Task: estimate the harmonic transition-state theory on optB88-vdW//rev-vdW-DF2 result for the Langmuir–Hinshelwood step H* + TiF4* → TiF3* + HF* over silicon-terminated C49-TiSi2(021) (a < c < b cell) (remark: the same calculation in rev-vdW-DF2 missed its lab check on barriers; the surface itself rearranges; only an estimate, as no saddle converged).
Answer: log10 of the backward rate constant in s⁻¹ (300 °C, per site at unit coverages) 3.5

Q: What does PBEsol + Landauer transport give for Cl at the Σ9 (221)[1-10] symmetric tilt grain boundary in fcc Cu (substituting for Cu, 2.61 solute atoms per nm²) (remark: the same calculation in r2SCAN missed its lab check on pure metals' clean boundaries)?
A: The specific resistance added to the clean boundary's is 0.354 fΩ m², the specific resistance is 0.599 fΩ m², the mean electron reflection probability is 40.6 % and the Landauer conductance per area is 0.6775 ×10¹⁵ S/m².

Q: What does HSE06 (partly with r²SCAN force constants) + T-matrix and Boltzmann transport give for In-site W (W_In) in indium gallium zinc oxide (ZnInGaO4) in #160 (ordered host, 1×10²⁰ defects per cm³ in charge state +3, excluding free-carrier scattering) (remark: the same calculation in r2SCAN missed its lab check on dopants that give free carriers; the defect's scattering is probably a little low; the change in the bonds probably reaches beyond the atoms calculated; the real, disordered material conducts heat much less well)?
A: The lattice thermal conductivity at 300 K (perpendicular to c) is 17.2 W/(m K) and the lattice thermal conductivity at 300 K (along c) is 13.2 W/(m K).

Q: What does r²SCAN+rVV10 give for an unsupported 2-cation-layer (100) slab cleaved from ferroelectric o-ZrO2 (Pca21) (c-axis polarization, substitution of 2 F for one O on both sides of the slab (2 per side, cell area 26 Å²)) (remark: not checked against measurements; the k-mesh can miss a band edge)?
A: The ionisation energy (mean of both faces) is 9.70 eV, the electron affinity (mean of both faces) is 4.75 eV and the theoretical band gap (counting any surface states) is 4.95 eV.

Q: What does ωB97X-D3(BJ) give for the gas-phase reaction Si(CH3)3(NHSi(CH3)3) + Si(OH)(CH3)(OSiH3)2 → Si(CH3)(OSiH3)2(OSi(CH3)3) + Si(CH3)3(NH2) (second reactant: a molecular model of a silanol beside a methyl; surface modeled: a low-k organosilicate)?
A: The Si-N distance (reacting bond in the first reactant) is 1.73 Å, the Si-N Mayer bond order (reacting bond in the first reactant) is 1.08, the Hirshfeld charge on the Si at the reaction site in the first reactant is 0.42 e, the H-O distance (reacting bond in the second reactant) is 0.96 Å and the H-O Mayer bond order (reacting bond in the second reactant) is 0.93.

Q: What does rev-vdW-DF2 give for N(CH3)2 adsorbed on Si-terminated HfSi(210) (axes b < c < a) (remark: this method missed its lab check)?
A: The formation energy (against CH4(g), NH3(g) and H2(g)) is 0.99 eV.

Q: What does PBEsol on HSE06 geometries give for an O vacancy (charge 0; 4.0 Å into the amorphous SiO2 from the interface; nearest its centre are Si at 1.3 Å, Si at 1.4 Å and O at 2.3 Å) in a stack of SiO2 on 4H-SiC(11-20) (remark: atoms' shifts narrowly missed their lab check; one small model of the interface)?
A: The initial-state Si 2p binding-energy shift caused by the defect (one atom 1.3 Å from the defect's centre) is -0.13 eV, the initial-state Si 2p binding-energy shift caused by the defect (one atom 1.4 Å from the defect's centre) is -0.08 eV, the initial-state O 1s binding-energy shift caused by the defect (one atom 2.3 Å from the defect's centre) is -0.01 eV, the initial-state O 1s binding-energy shift caused by the defect (one atom 2.4 Å from the defect's centre) is 0.02 eV, the initial-state O 1s binding-energy shift caused by the defect (mean over 2 atoms 2.5 Å from the defect's centre, the lower in value of 2 sorts there) is -0.01 eV and the initial-state O 1s binding-energy shift caused by the defect (one atom 2.5 Å from the defect's centre, the higher in value of 2 sorts there) is 0.08 eV.

Task: estimate the r²SCAN on HSE06 geometries result for interstitial Si in β-Si3N4 in P63/m (charge +1, spin 1/2, about S6 symmetry).
Answer: net spin on all the N atoms 0.29 electrons and net spin on all the Si atoms 0.71 electrons

Task: estimate the LDA result for Ca-V co-doped wurtzite AlN with 8.33% Ca and 4.17% V on the cation sites (unstressed, one Al42Ca4V2N48 SQS, uniform polarity inversion across the flat-layer hexagonal state) (remark: the same calculation in r2SCAN+rVV10 missed its lab check; real films switch at far lower fields).
Answer: intrinsic coercive field from the path's steepest slope (forward) 21.7 MV/cm and intrinsic coercive field from the path's steepest slope (backward) 21.6 MV/cm

Task: estimate the ωB97M-V//ωB97X-D3(BJ) result for the gas-phase dissociation Ge(NHMe)(NEtMe)⁺ → Ge(NHMe) + NEtMe⁺ (rearranged) (remark: not checked against measurements).
Answer: dissociation energy at 0 K 0.74 eV

Task: estimate the HSE06 + Boltzmann transport with a constant relaxation time result for Ge3 Mo5 in #140 (structure optimized with r2SCAN) (remark: the same calculation in r2SCAN missed its lab check on Hall coefficients for a constant mean free path).
Answer: ordinary weak-field Hall coefficient at 295 K (negative if electron-like) (field along a) -3.27 ×10⁻¹⁰ m³/C, ordinary weak-field Hall coefficient at 295 K (negative if electron-like) (field along c) 4.67 ×10⁻¹⁰ m³/C and ordinary weak-field Hall coefficient at 295 K (negative if electron-like) (averaged over directions) -0.624 ×10⁻¹⁰ m³/C

Task: estimate the r2SCAN result for an In atom (bonded to 6 O; to 5 O without the defect; 2.89 Å from the defect) at interstitial H (charge -1; as a hydroxyl; nearest metals Ga at 2.5 Å, Ga at 2.6 Å, Ga at 2.6 Å, In at 2.9 Å and In at 2.9 Å) in amorphous In-Ga-Zn oxide (In:Ga:Zn = 2:3:1) (remark: not checked against measurements; a learned potential made the glass; it may ionize in a larger cell; metals trap two of the electrons, and in HSE06 such forms are almost never as stable as charge +1; without the cell's charged background, about 0.2 eV higher per unit of positive charge; with the core hole its sign may differ).
Answer: initial-state In 1s binding-energy shift (relative to its element's mean in the defect-free film) 0.29 eV and initial-state In 1s binding-energy shift (relative to the same atom without the defect) 0.11 eV

Q: What does r²SCAN-D4//ωB97X-D3(BJ) give for the gas-phase dissociative ionization e⁻ + HiPr-fmd → CH3CHNHCHNCH(CH3)2 + CH3⁺ + 2 e⁻ (parent molecule: N,N'-diisopropylformamidine)?
A: The thermochemical threshold energy at 0 K is 13.21 eV.

Q: What does DD-r²SCAN + one-dimensional multiphonon theory with HSE06 coupling give for interstitial O (O_i) in bixbyite indium oxide in #206 (total magnetization (μB): 1 for q = -1, 0 for q = -2) (remark: one charge is never the lowest (negative U); such values missed their lab check badly, and real capture can be far faster)?
A: The direct multiphonon capture cross-section at 300 K (electron capture at charge -1) is 3.6e-18 cm².

Q: What does r²SCAN+rVV10 + harmonic transition-state theory on rescaled r²SCAN geometries and vibrations give for N_i migration in Al3 Ru2 in #139 (along the fastest axis, parallel to the (001) plane, NH3 and H2 partial pressures of 1 bar each, dilute-solution approximation, compound formation neglected) (remark: not checked against measurements; reaching this path from the most stable site may cost more)?
A: The log10 of the permeability in atoms/(m s) (100 °C) is -8.2, the log10 of the permeability in atoms/(m s) (400 °C) is 5.9 and the log10 of the permeability in atoms/(m s) (800 °C) is 12.6.

Task: estimate the r²SCAN + Boltzmann transport with a constant mean free path result for Al2 Mg1 in #141 (structure optimized with r2SCAN) (remark: not checked against measurements).
Answer: transverse orbital magnetoresistance Δρ/ρ (averaged over three axes, with field times mean free path at 100 T nm) 7.8 %, transverse orbital magnetoresistance Δρ/ρ (averaged over three axes, with field times mean free path at 1000 T nm) 110 %, longitudinal orbital magnetoresistance Δρ/ρ (averaged over three axes, with field times mean free path at 100 T nm) 4.6 % and longitudinal orbital magnetoresistance Δρ/ρ (averaged over three axes, with field times mean free path at 1000 T nm) 49 %

Q: What does r2SCAN give for an atom of nickel in place of silicon at the coincidence boundary between Si-terminated (111) NiSi2 and Ta-terminated (0001) TaN of the WC structure type (lowest-energy position, area per antisite 0.88 nm², commensurate at 7:12 surface cells, twist angle of 10.9°, in-plane strains of -1% and -1% in TaN) (remark: an idealized interface, with no sites tried inside the TaN)?
A: The shortest Ni-Si distance from the antisite atom is 2.40 Å, the shortest Ni-Ni distance from the antisite atom is 2.51 Å, the Bader charge of the Ni antisite atom is -0.15 e and the Voronoi volume of the Ni antisite atom is 13.1 Å³.

Task: estimate the PBEsol ΔSCF on r²SCAN+rVV10 geometries result for an N atom (bonded to 2 C and Hf) of intact adsorbed Hf(NEtMe)4 on bare Ru(0001) (coverage 0.63 per nm²) (remark: its lab check passed, but had no case like this; the hole is probably overscreened in this small cell; a charge-transfer final state, so the main line may lie higher).
Answer: core-level N 1s binding energy (from the Fermi level, calibrated to one measured line) 398.01 eV

Q: What does HSE06+D3(BJ)//r²SCAN+rVV10 give for a single W adatom on α-cristobalite SiO2(101) with 4.9 NH2 per nm² (unreacted with the surface) (remark: the same calculation in r2SCAN+rVV10 missed its lab check; may include a change of the surface itself; rests on an intact structure that is metastable against reacting with the surface; the surface is metastable, as it has a lower form)?
A: The binding energy against the free atom (positive if bound) is 1.02 eV.

Q: What does r2SCAN give for a Zn atom (bonded to 4 O; 3.98 Å from the defect) at an O vacancy (charge +2; the missing O was bonded to 4 Zn; nearest metals Zn at 2.3 Å, Zn at 2.7 Å, Zn at 2.8 Å, Zn at 3.4 Å and Zn at 3.7 Å) in a-Ga-Zn-O (cation ratio Ga:Zn = 1:5) (remark: such values missed their lab check; a learned potential made the glass)?
A: The quadrupole coupling C_Q of ⁶⁷Zn is 28.5 MHz and the field-gradient asymmetry η is 0.40.

Q: What does r2SCAN give for N on O's site next to Sn on Hf's site in monoclinic HfO2 in P21/c (charge -1, on the O site with 4 Hf at 2.14 to 2.25 Å)?
A: The Bader charge of O (one atom 2.3 Å from the defect's centre) is -1.34 e, the Bader charge of O (mean over 2 atoms 2.4 Å from the defect's centre) is -1.32 e, the Bader charge of Hf (one atom 2.6 Å from the defect's centre) is 2.60 e, the Bader charge of O (mean over 2 atoms 2.7 Å from the defect's centre) is -1.33 e, the Bader charge of Hf (one atom 2.8 Å from the defect's centre) is 2.61 e and the Bader charge of Hf (one atom 3.0 Å from the defect's centre) is 2.62 e.

Task: estimate the PBEsol ΔSCF on r²SCAN+rVV10 geometries result for a C atom (in C5H13AlO; bonded to 3 H and C; one of 2 alike) of reacted AlMe2(OiPr) (turned into C5H13AlFO (with F from the slab, on Si)) on F-covered Si(100)-p(2×1) with all dimers doubly occupied (one F per dimer Si) (0.85 nm⁻² coverage) (remark: not checked against measurements; other products may be lower).
Answer: core-level C 1s binding-energy shift (relative to C bonded to 3 H and C in gaseous AlMe2(OiPr)) 0.38 eV

Q: What does PBEsol on rescaled r²SCAN geometries give for a free-standing 0.65 nm diameter [001] nanowire of CuAl2 in I4/mcm (11 atoms per repeat, as Al7Cu4) (remark: not checked against measurements; partly reconstructed from the ideal cut)?
A: The excess energy over the bulk crystal (0 K, surplus atoms referred to Cu metal) is 0.859 eV/atom and the excess energy per nominal surface area (0 K, surplus atoms referred to Cu metal) is 1.54 J/m².

Q: What does DLPNO-CCSD(T)/CBS//B3LYP-D4 plus ωB97M-V/SMD solvation give for the splitting of the silicon model compound SiH2(OH)-SiH3 at the Si-Si bond by the HF2⁻ anion in water (microsolvated by 3 extra waters, 1 mol/L etchant, associative route) (remark: this method missed its lab check)?
A: The Gibbs energy of the reactant complex relative to the separated reactants (25 °C) is 21.4 kJ/mol, the Gibbs energy of the first transition state relative to the separated reactants (Si-F forms, 25 °C) is 58.3 kJ/mol, the Gibbs energy of the first intermediate relative to the separated reactants (adduct, 25 °C) is 37.2 kJ/mol, the Gibbs energy of the second transition state relative to the separated reactants (Si-Si breaks, 25 °C) is 70.6 kJ/mol, the Gibbs energy of the second intermediate relative to the separated reactants (with the bond broken and a new group on the center, 25 °C) is 60.8 kJ/mol and the Gibbs energy of the third transition state relative to the separated reactants (H transfer, 25 °C) is 64.3 kJ/mol.